r2SCAN meta-GGA run on Pd7Ga2O10 (palladium gallium oxide) (P2/m, No. 10) finished: energy of formation = -0.95 eV/atom
r²SCAN+rVV10 run on Bi2Sb (bismuth antimonide) (P-3m1, No. 164), (10-10) slab finished: surface energy = 0.49 J/m2
r2SCAN meta-GGA run on LiUCo2B8 (lithium uranium cobalt boride) (Pmc21, No. 26) finished: bulk modulus = 205 GPa
r²SCAN+rVV10 run on NaAlTe2 (sodium aluminum telluride) (I4/mcm, No. 140) finished: energy of formation = -0.81 eV/atom
r²SCAN+U run on Cr2TiO7 (C2) finished: volume = 13.9 Å³/atom
r2SCAN meta-GGA run on V3W6Mo2 (C2/m), (311) surface finished: surface energy = 3.32 J/m2
r2SCAN meta-GGA run on AgB3O5 (Pna21, No. 33) finished: net moment = 0.00 μB/atom
r2SCAN meta-GGA run on MgPd2Sn (Fm-3m) finished: least plasma energy over polarisations = 7.56 eV, ratio of the second-greatest to the greatest of the three principal plasma energies = 1, share of sunlight that a flat surface absorbs = 29 %, transmittance of daylight through a film 10 nm thick = 74 %, plasmonic quality −ε1/ε2 at 633 nm = 2.30, reflectance at 633 nm = 74 %
linear response in r²SCAN run on CaIrGa4 intermetallic (Pmma, No. 51) finished: electron-phonon coupling λ in r2SCAN = 0.38
r2SCAN meta-GGA run on FeNi2Pt (P4/mmm), (221) surface finished: work function = 4.69 eV
r²SCAN+U run on TaW3O12(NO2) (R-3m, No. 166) finished: volume = 14.5 Å³/atom
r2SCAN meta-GGA run on marcasite-type RuTe2 (Pnnm) finished: energy of formation = -0.40 eV/atom; vs experiment: RuTe2 (pyrite type, Pa-3): formation enthalpy -179 kJ/mol (298 K)
r²SCAN+rVV10 with the gap of HSE06, with independent particles run on BeSiB2S6 (C2) finished: highest principal long-wave refractive index = 2.50, energy of the single oscillator that stands for its dispersion = 7.0 eV
r2SCAN meta-GGA run on Li3BaYMg2Sb4 (P21/m) finished: net moment = 0.00 μB/atom
r²SCAN+rVV10 run on Zr2N (zirconium nitride) (R-3m, No. 166), (10-17) slab finished: surface energy = 2.10 J/m2
r²SCAN+U run on CuWO4 (P-1) finished: volume = 14.5 Å³/atom